According to DFT (PBE), the (001) face of magnesium metatitanate (MgTiO$_3$) (space group C2/m) (slab thickness = 11.8 Å) has a mean NN distance of 1.913 Å, an extent of the slab's atomic coordinates along the surface normal of 10.55 Å and a shortest interatomic distance of 1.829 Å.
According to DFT (PBE), a (010) film of Ga2Se3 (about 12 Å thick, with Te for the outermost Se) has a mean NN distance of 2.423 Å, a thickness excluding van der Waals radii of 10.91 Å and a minimum distance d$_{min}$ from a substitution site to any atom in the rest of the slab of 2.532 Å.
According to DFT (PBEsol), the (010) face of lithium metatitanate (Li$_2$TiO$_3$) (space group Immm) (slab thickness = 3.9 Å) has a mean NN distance of 1.947 Å, an extent of the slab's atomic coordinates along the surface normal of 2.118 Å and a shortest interatomic distance of 1.750 Å.
At the DFT (PBEsol) level, the (010) face of titanium monosilicide (TiSi) (space group Cmmm) (slab thickness = 8.2 Å) shows a mean NN distance of 2.624 Å, an extent of the slab's atomic coordinates along the surface normal of 6.150 Å and a shortest interatomic distance of 2.623 Å.
At the DFT (r2SCAN) level, the (001) face of thorium digermanide (ThGe$_2$) (space group Cmcm) (slab thickness = 4.0 Å) shows a mean NN distance of 2.676 Å, an extent of the slab's atomic coordinates along the surface normal of 2.355 Å and a shortest interatomic distance of 2.461 Å.
According to DFT (PBE), the (010) TiNbGe$_4$ surface (space group Amm2) (slab thickness = 3.7 Å) has a mean NN distance of 2.620 Å, an extent of the slab's atomic coordinates along the surface normal of 3.576 Å and a shortest interatomic distance of 2.548 Å.
According to DFT (PBEsol), the (100) Mn$_2$FeSn surface (space group Ama2) (slab thickness = 4.2 Å) has a mean NN distance of 2.521 Å, an extent of the slab's atomic coordinates along the surface normal of 2.933 Å and a shortest interatomic distance of 2.323 Å.
At the DFT (PBE) level, a (010)-oriented surface of Nb2WCN2 (space group #38) (8.9 Å film) shows a mean NN distance of 2.161 Å, an extent of the slab's atomic coordinates along the surface normal of 7.210 Å and a shortest interatomic distance of 2.098 Å.
According to DFT (PBEsol), the (100) Nb$_2$CrMnP$_2$ surface (space group Pmn2$_1$) (slab thickness = 5.3 Å) has a mean NN distance of 2.387 Å, an extent of the slab's atomic coordinates along the surface normal of 3.717 Å and a shortest interatomic distance of 2.281 Å.
At the DFT (PBEsol) level, the (111) surface of NiAs2 (space group Fm-3m) (10.0 Å film) shows a mean NN distance of 2.474 Å, an extent of the slab's atomic coordinates along the surface normal of 8.130 Å and a shortest interatomic distance of 2.460 Å.
According to PBE+D3(BJ), a freestanding sheet of HfSeTe (space group P3m1) (N = 5 layers) has a mean NN distance of 2.734 Å, a thickness excluding van der Waals radii of 28.91 Å and a mean interlayer spacing ⟨d⟩ of 6.382 Å.
At the rev-vdW-DF2 level, a freestanding sheet of GeSb$_2$S$_2$Te$_2$ (space group R3m) (1L) shows a mean NN distance of 2.825 Å, a thickness excluding van der Waals radii of 10.52 Å and a lattice parameter along the a axis of 4.048 Å.
At the DFT (PBEsol) level, the (11-20) surface of CoPdNi (space group P3m1) (3.9 Å film) shows a mean NN distance of 2.371 Å, an extent of the slab's atomic coordinates along the surface normal of 2.716 Å and a shortest interatomic distance of 2.185 Å.
According to PBE+D3(BJ), a freestanding sheet of WMoS$_2$Se$_2$ (space group Cm) (1L) has a mean NN distance of 2.445 Å, a thickness excluding van der Waals radii of 3.542 Å, a lattice parameter along the a axis of 3.217 Å and a cell length b of 11.13 Å.
At the DFT (PBEsol) level, the (110) surface of Sc3InN4 (space group P4/mmm) (11.3 Å film) shows a mean NN distance of 2.199 Å, an extent of the slab's atomic coordinates along the surface normal of 9.179 Å and a shortest interatomic distance of 2.147 Å.
According to DFT (PBEsol), the (001) ordered Sc$_{0.5}$Al$_{0.5}$N surface (space group I4$_1$/amd) (slab thickness = 8.4 Å) has a mean NN distance of 2.046 Å, an extent of the slab's atomic coordinates along the surface normal of 6.462 Å and a shortest interatomic distance of 1.911 Å.
According to DFT (PBEsol), the (010) surface of W3GeSi5 (space group Fmm2) (6.8 Å film) has a mean NN distance of 2.522 Å, an extent of the slab's atomic coordinates along the surface normal of 4.746 Å and a shortest interatomic distance of 2.495 Å.
According to DFT-LDA, the (110) TiNiCu surface (space group I4mm) (slab thickness = 10.8 Å) has a mean NN distance of 2.426 Å, an extent of the slab's atomic coordinates along the surface normal of 8.728 Å and a shortest interatomic distance of 2.332 Å.
According to DFT (PBEsol), the (001) GeSiN$_2$O surface (space group P2$_1$) (slab thickness = 9.6 Å) has a mean NN distance of 1.701 Å, an extent of the slab's atomic coordinates along the surface normal of 7.949 Å and a shortest interatomic distance of 1.663 Å.
At the DFT (PBEsol) level, a film with its surfaces parallel to the (110) planes of indium(III) arsenide (InAs) (thickness ~9 Å, P replacing the outermost As atoms) shows a mean NN distance of 2.563 Å, a thickness excluding van der Waals radii of 6.736 Å and a minimum distance d$_{min}$ from a substitution site to any atom in the rest of the slab of 2.548 Å.
At the DFT (PBEsol) level, the (110) surface of Rh (space group Fm-3m) (6.7 Å film) shows a mean NN distance of 2.573 Å, an extent of the slab's atomic coordinates along the surface normal of 5.115 Å and a shortest interatomic distance of 2.558 Å.
At the DFT-LDA level, the (11$\bar{2}$0) ordered KCl$_{0.5}$Br$_{0.5}$ surface (space group R$\bar{3}$m) (slab thickness = 6.6 Å) shows a mean NN distance of 3.047 Å, an extent of the slab's atomic coordinates along the surface normal of 4.540 Å and a shortest interatomic distance of 3.012 Å.
According to DFT (PBEsol), the (100) surface of ZrVP (space group Pnma) (9.8 Å film) has a mean NN distance of 2.482 Å, an extent of the slab's atomic coordinates along the surface normal of 9.511 Å and a shortest interatomic distance of 2.378 Å.
According to DFT (PBE), the (11$\bar{2}$0) ordered Mg$_{0.5}$Zn$_{0.5}$O surface (space group R$\bar{3}$m) (slab thickness = 4.6 Å) has a mean NN distance of 2.072 Å, an extent of the slab's atomic coordinates along the surface normal of 2.947 Å and a shortest interatomic distance of 2.027 Å.